DFT results

We ran r2SCAN with semicore states on an O atom (bonded to 3 In and 1 Zn at 1.99 to 2.31 Å) in amorphous In-Ga-Zn oxide (In:Ga:Zn = 3:1:2) (defect-free, quenched sample 1) (remark: such values missed their lab check; a learned potential made the glass) and found that its ¹⁷O C_Q is -1.43 MHz. When the reaction Ru(EtCp)2 → Ru(EtCp)* + EtCp* (Ru(EtCp)2 = bis(ethylcyclopentadienyl)ruthenium) on non-crystalline InGaZnO4 with 6.9 surface OH groups per square nanometer (surface cell area 1.16 nm², p = 10 Pa) is calculated with transition-state theory on HSE06-D3(BJ)//r2SCAN+rVV10 (remark: r2SCAN+rVV10 missed its lab check on sticking probabilities; crowded by its periodic images; one patch of a glass that a learned potential made; the product can fall back, so it assumes a further step that takes 1 s; the saddle covers only part of the step; the slab has a lower form; with estimated vibrations), the log10(net TOF / s⁻¹) at 150 °C, without competing reactions is -24.0, the log10(net TOF / s⁻¹) at 250 °C, without competing reactions is -21.1, the log10(net TOF / s⁻¹) at 350 °C, without competing reactions is -20.1 and the log10(net TOF / s⁻¹) at 450 °C, without competing reactions is -19.3. When Os(Hf) in monoclinic HfO2 (M_tot = 3 μ_B at q = +1, M_tot = 2 μ_B at q = 0) is calculated with HISS (remark: the host also self-traps holes; such values missed their lab check), the vertical emission energy for recombination of a valence band hole with the defect in charge state 0 is 2.15 eV and the vertical photoionisation energy for hole release from charge state +1 is 3.98 eV. When O* + HBr* → Br* + OH* on Mo(321) is calculated with optB88-vdW//rev-vdW-DF2 (remark: the same calculation in rev-vdW-DF2 missed its lab check), the energy barrier measured from the isolated adsorbed reactants is 0.05 eV. When Fe(i) in α-quartz SiO2 (P3_221) (global-minimum configuration found for each charge state) is calculated with r2SCAN (remark: the supercell may bias an open shell's anisotropy; not checked against measurements), the dΔE_f/dε for (001) in-plane biaxial strain (positive in tension), q = +2, εF = 0 at the VBM is -42 meV/%, the dE_f/dε for uniaxial stress ∥ [100] (ε > 0 in tension, q = +2, EF = E_VBM, min. over orientations) is -34 meV/% and the strain coefficient of the formation energy (tension positive) for uniaxial loading along [100] with free lateral relaxation, most positive over orientations, charge +2, Fermi level at EV is 15 meV/%. When an intermediate species in the vapor-phase ligand exchange of AlCl3 with AlI3 producing AlCl2I and AlClI2 (singlet state, after bond formation but before bond cleavage) is calculated with PW6B95-D3(BJ)//ωB97X-D3(BJ) (remark: not checked against measurements), the relative enthalpy at 298 K (vs. separated reactants) is -119.2 kJ mol⁻¹. When the gas-phase dissociative ionization e⁻ + NiCl2(thf) → NiCl(thf) + Cl⁺ + 2 e⁻ (thf: tetrahydrofuran) is calculated with PBE0-D3(BJ)//ωB97X-D3(BJ) (remark: not checked against measurements; the double hybrid and the other functionals disagree), the thermodynamic threshold (T = 0 K) is 16.38 eV. When HfI4 adsorbed on β-Si3N4(0001) with 6.0 OH/nm² and 6.0 NH/nm² (1.50 nm² surface unit cell) is calculated with transition-state theory on r2SCAN+rVV10 (remark: not checked against measurements; includes a surface proton's move; the slab has a lower form), the activation energy of non-dissociative desorption at 250 °C (Arrhenius) is 1.46 eV, the log10 of the pre-exponential factor for molecular desorption in s⁻¹ at 250 °C is 18.3, the 150 °C rate constant for desorption as the intact molecule, as log10(k/s⁻¹) is 0.9, the 250 °C rate constant for desorption as the intact molecule, as log10(k/s⁻¹) is 4.3, the 350 °C rate constant for desorption as the intact molecule, as log10(k/s⁻¹) is 6.5 and the 450 °C rate constant for desorption as the intact molecule, as log10(k/s⁻¹) is 8.1. When CH3CCH adsorbed on the Al/Co-terminated CoAl(110) surface is calculated with RPBE//rev-vdW-DF2 (remark: the same calculation in rev-vdW-DF2 missed its lab check on binding energies), the ΔG_ads (harmonic approximation, 200 °C, 10 Pa) is -0.67 eV, the ΔG_ads (harmonic approximation, 300 °C, 10 Pa) is -0.40 eV and the ΔG_ads (harmonic approximation, 400 °C, 10 Pa) is -0.14 eV. When the band of the Mo-F stretch of F bonded to Mo (2 modes per cell) at the reacting site before the step O-MoF5* + H2O → O-MoF4(OH)* + HF (earlier: MoF6 binds at O-H and loses F as HF) on hydroxylated α-Al2O3(0001) slab bearing 15.3 bridging OH per square nanometer of surface (1.4 nm² supercell) is calculated with PBEsol, the average length of the bonds undergoing the stretching vibration is 1.858 angstrom. When the gas-phase ion-pair formation e⁻ + TiF4(py) → TiF4⁻ + pyridine⁺ + e⁻ (py: pyridine) is calculated with ωB97M-V//ωB97X-D3(BJ) (remark: not checked against measurements), the thermodynamic threshold (T = 0 K) is 8.20 eV. When lone potassium adatom on suspended monolayer graphene with a single C vacancy whose 3 bordering atoms are all nitrogen substitutionals (at its adsorption site) is calculated with r2SCAN+rVV10, the net Bader charge of K is 0.88 e, the Hirshfeld magnetic moment of K is 0.00 Bohr magnetons, the N↑ − N↓ is 0 Bohr magnetons and the minimum K–N distance is 2.58 angstrom. When intact adsorbed Ru(EtCp)2 on bare (-111) surface of monoclinic ZrO2 (surface coverage 0.75 nm⁻²) is calculated with r2SCAN on r2SCAN+rVV10 geometries, the ΔVL on adsorption with respect to the adsorbate-free substrate is -0.74 eV. We ran r2SCAN on a Si dangling bond (backed by two O and one Si) with added Cl near the interface of SiO2 on Si0.75Ge0.25(110) strained to Si (a-SiO2 side of interface 1, d = 1.4 Å) (remark: one site in one model; the site was built around H, so may be tight; a lower structure may be missing; not checked against measurements) and found that its binding energy Eb referenced to an isolated Cl atom, positive for a bound state, with the defect charge unchanged at 0 is 4.20 eV, its chlorine binding energy referenced to the free atom (Fermi energy at the Si0.75Ge0.25 valence-band maximum, positive if favourable) is 4.16 eV, its Cl binding energy relative to the gas-phase atom (positive when bound, EF midway between the VBM and CBM of Si0.75Ge0.25) is 4.20 eV and its energy gain on capture of a neutral Cl atom from vacuum (Fermi level at the Si0.75Ge0.25 conduction-band minimum, positive if exothermic) is 4.20 eV. We ran r2SCAN on an O atom (bonded to 1 In and 2 Ga; 3.60 Å from the defect) at an O vacancy (charge +2; the missing O was bonded to 3 In and 1 Ga; nearest metals Ga at 2.1 Å, In at 2.5 Å, In at 2.5 Å, In at 2.7 Å and In at 3.3 Å) in amorphous In-Ga-Zn oxide (In:Ga:Zn = 3:1:1) (remark: such values missed their lab check; a learned potential made the glass) and found that its ¹⁷O C_Q is 4.89 MHz and its electric field gradient asymmetry parameter is 0.62. We ran r2SCAN on the hcp Ru(0001) / D023 Al3Zr(114) junction (lower crystal first, 28:3 ratio of surface cells, max. strain 1.1%, 13° between close-packed directions of adjacent crystals) (remark: an idealized interface) and found that its interlayer spacing between the lower Ru and the upper Al3Zr is 2.24 angstrom, its nearest-neighbor Ru-Al separation between the lower Ru and the upper Al3Zr is 2.42 angstrom and its nearest-neighbor Ru-Zr separation between the lower Ru and the upper Al3Zr is 2.49 angstrom. We ran r2SCAN+rVV10 on a free-standing (100) slab of monoclinic (P21/c) Hf0.5Zr0.5O2 with 6 cation layers (alternating Hf and Zr planes, 1 O per surface per 27 Å² cell replaced by 2 Cl each) (remark: not checked against measurements) and found that its surface stress along the 5.21 Å cell edge (tensile positive) is -1.48 N/m, its surface stress in the in-plane direction orthogonal to the 5.21 Å edge of the surface cell (positive values tensile) is -1.52 N/m and its magnitude of the surface stress fxy (x along the 5.21 Å cell edge) is 0.00 N/m. We ran rev-vdW-DF2 on the loss of one H atom from adsorbed CH3CH2CH2CH2 to the Ru(10-11) surface, leaving CH3CH2CHCH2* and H* and found that its C–H distance in the transition state, breaking bond is 1.51 angstrom, its absolute value of the transition-state imaginary frequency, frozen slab is 864 cm⁻¹, its Q_ads^TS (Bader, net) is -0.27 e and its ΔZPE‡ (forward) is -0.10 eV. When anatase TiO2 with 1 La for Ti and 1 interstitial Li in 8 formula units (lowest arrangement found, stress-free, space group P1) is calculated with DD-PBE0 on r2SCAN+rVV10 geometries (remark: not checked against measurements), the calculated bandgap is 3.39 eV. When gaseous CoO2 (name: cobalt dioxide) is calculated with ωB97M-V without VV10//ωB97X-D3(BJ) (remark: a ground state's spin is unsure; spin-contaminated), the molecular dipole moment is 0.12 D. When the reaction C4H10O3P* + H2 → BuPO3H2 + H* at a full inhibitor layer of butylphosphonic acid (bound by BuPO3H2 → PC4H10O3* + ½ H2; 5.4 per nm²) on pristine Cu(111) (surface cell area 1.48 nm², p = 10 Pa) is calculated with transition-state theory on rev-vdW-DF2//r2SCAN+rVV10 (remark: r2SCAN+rVV10 missed its lab check on layers' densities and losses), the Ea,des of the gaseous product at 250 °C (Arrhenius) is 1.47 eV and the log10 of the first-order rate constant for desorption of the gaseous product in s⁻¹ at 250 °C is 7.1. We ran PBE0-D3(BJ)//ωB97X-D3(BJ) on gaseous NO3 (name: the neutral radical of the nitrato ligand) (remark: this method's mean absolute error is over its lab check's limit) and found that its adiabatic electron affinity is 3.80 eV. When the Σ3 [1-10](112) symmetric tilt grain boundary in RuAl of CsCl type, doped with O on an interstitial site (solute coverage of one atom per 0.87 nm²) is calculated with PBEsol (remark: not checked against measurements), the solute-induced change in the work of separation per solute atom in the Rice-Wang model, solute staying where cleavage leaves it (negative = embrittling) is -2.03 eV. We ran CCSD(T)//ωB97X-D3(BJ) on the electron-induced heterolytic cleavage CH2(SiCl3)2 → SiCl3CH2SiCl2⁺ + Cl⁻ with isomerization of the cation in the gas phase (parent molecule: bis(trichlorosilyl)methane) (remark: not checked against measurements) and found that its thermodynamic threshold (T = 0 K) is 7.95 eV. We ran ωB97X-D3(BJ) on gaseous TaHCl⁺ (triplet, cation of: chlorohydridotantalum) and found that its harmonic vibrational wavenumber (mode 1 of 3, in increasing order) is 441 cm⁻¹, its harmonic vibrational wavenumber (mode 2 of 3, in increasing order) is 514 cm⁻¹ and its harmonic vibrational wavenumber (mode 3 of 3, in increasing order) is 2007 cm⁻¹. When the electron-induced loss of a singly charged oxygen cation from gas-phase OsOF2 leaving neutral OsF2 and 2 free electrons is calculated with ωB97M-V//ωB97X-D3(BJ) (remark: not checked against measurements), the thermodynamic threshold (T = 0 K) is 19.22 eV. When Ge(Si) in MoSi2 (I4/mmm) is calculated with RPBE (remark: not checked against measurements), the ΔEf relative to the most stable Ge site (Mo-rich limit set by E_f = 0 for a native defect) is 0.00 eV, the ΔEf relative to the most stable Ge site (Si-rich limit set by E_f = 0 for a native defect) is 0.00 eV and the relative formation energy of Ge (most stable site = 0) at chemical potentials midway between the two limits is 0.00 eV. When Y(Al) in cubic AlP (neutral defects, 1 × 10²⁰ cm⁻³, 300 K, RTA) is calculated with r2SCAN + T-matrix and Boltzmann transport (remark: this method missed its lab check), the phonon frequency at 50% thermal conductivity accumulation is 4.1 THz and the cutoff phonon mean free path for 50% accumulation of κ_lat is 79 nm. When Al(N(CH3)2)2F adsorbed on Al/Rh-terminated RhAl(110) is calculated with optB88-vdW//rev-vdW-DF2 (remark: the same calculation in rev-vdW-DF2 missed its lab check), the adsorption energy E_ads (negative = bound) is -2.89 eV and the formation energy (reference states: Al(s), CH4(g), NH3(g), HF(g), H2(g)) is -1.26 eV. We ran harmonic transition-state theory on optB88-vdW//rev-vdW-DF2 on the reaction RhCp(CO)2* → RhCp(CO)* + CO* on Rh(111) precovered with 1.3 (Cp) per nm² (1.57 nm² surface supercell) (remark: the same calculation in rev-vdW-DF2 missed its lab check on clean surfaces' barriers; it may split as it lands; may be too fast, as any rise to the separated fragments isn't counted) and found that its log10(kf/s⁻¹) at 200 °C is 11.7, its log10(kf/s⁻¹) at 300 °C is 11.9 and its log10(kf/s⁻¹) at 400 °C is 12.1. When the aqueous cleavage of the Si-O bond of Si(OSiH3)(OH)2-OSiH3 (a cluster model of SiO2) by water (helped by NH4⁺) (3 further explicit waters, etchant at 1 mol/L, associative path) is calculated with r2SCAN-D4/SMD//B3LYP-D4 (remark: this method missed its lab check; in ωB97M-V/SMD it lies below a neighboring minimum, so is no barrier from that side), the relative Gibbs energy of TS1 (Si-O formation, 25 °C, separated reactants taken as zero) is 62.1 kJ mol⁻¹ and the Gibbs free energy change at 25 °C from the isolated reactants to the third transition state (transfer of hydrogen) is 70.5 kJ mol⁻¹. We ran transition-state theory on rev-vdW-DF2//r2SCAN+rVV10 on the reaction O-H* + HfCp2Me2 → O-Hf(C5H5)2Me* + CH4 (HfCp2Me2 = bis(cyclopentadienyl)dimethylhafnium) on H/O/TiN(111) with a full O layer on the next-layer N sites and an H:O ratio of 1:3, H sitting on O (surface cell area 0.93 nm², p = 10 Pa) (remark: this method missed its lab check on sticking probabilities; a higher saddle may lie on the way) and found that its log10(net TOF / s⁻¹) at 150 °C, without competing reactions is 0.3, its log10(net TOF / s⁻¹) at 250 °C, without competing reactions is -0.1, its log10(net TOF / s⁻¹) at 350 °C, without competing reactions is -0.2 and its log10(net TOF / s⁻¹) at 450 °C, without competing reactions is -0.4.